Calculated properties

Q: What does r2SCAN meta-GGA give for tetragonal Fe1 Mo17 Si36 [P4/mmm]?
A: The K0 is 215 GPa.

Task: estimate the r2SCAN meta-GGA result for the orthorhombic Ge3 Rh5(120) surface [Pbam].
Answer: electron work function 4.67 eV

Task: estimate the r2SCAN meta-GGA result for cubic N16 Sc12 Zr3 [Im-3m].
Answer: computed bandgap energy 0.73 eV

Task: estimate the r2SCAN meta-GGA result for the cubic Ru4 Si3 Ti1(110) surface [Im-3m] (slab: large).
Answer: energy of carbon adsorption with the regularized-restored SCAN (r²SCAN) functional 1.99 eV, energy of oxygen adsorption with the regularized-restored SCAN (r²SCAN) functional -0.95 eV and r2SCAN-calculated ΔΔE_ads(C − O) 2.93 eV

Q: What does HSE06 hybrid DFT give for orthorhombic Bi1 O7 Y3 [Pnma]?
A: The computed bandgap energy is 3.17 eV.

Q: What does r2SCAN meta-GGA give for monoclinic Mg2 N3 Sb1 [C2/c]?
A: The magnetic moment per atom is 0.00 μ_B/atom.

Q: What does a learned potential, on slabs that it relaxed and DFT didn't give for trigonal Bi1 C12 Ti13 [P3m1]?
A: The area-weighted surface energy of the Wulff shape (MLIP-relaxed slabs, no DFT relaxation) is 0.77 J m⁻², the percentage area of the dominant form in the equilibrium habit, from slabs optimised with a machine-learned interatomic potential and not DFT is 72 %, the flatness of the Wulff polyhedron based on surface slabs relaxed only with a machine-learned force field is 5.91, the elongation of the equilibrium crystal shape from slabs relaxed with a machine-learned potential rather than DFT is 1 and the Wulff shape sphericity (MLIP-relaxed slabs, no DFT relaxation) is 0.54.

Task: estimate the r²SCAN+rVV10 result for PuS2 [P-3m1].
Answer: formation energy per atom -1.67 eV/atom

Task: estimate the the study of a defect (r²SCAN+rVV10, against HSE06's band edges, with one trapped carrier's self-interaction removed) result for an Al-for-Sn substitution in monoclinic Mg1 N5 P1 Sn1 Zn2 [P21].
Answer: formation energy of the defect with the Fermi level at mid-gap, under growth conditions that favour it 0.48 eV

Task: estimate the HSEsol result for monoclinic Ge3 O8 Si1 [P21/c].
Answer: computed bandgap energy 4.75 eV

Task: estimate the r²SCAN+rVV10 result for tetragonal Au2 Be1 O4 [I41/amd].
Answer: ρ_calc 9.32 g/cm3, energy above the convex hull of competing phases 177 meV/atom and crystal binding energy relative to isolated atoms 4.09 eV/atom

Q: What does an optimally tuned hybrid (PBE-based, with a spin-orbit correction) give for Cu3Mg2SbO6 [C2/m]?
A: The computed Eg^dir − Eg (optimally tuned hybrid) is 0.00 eV.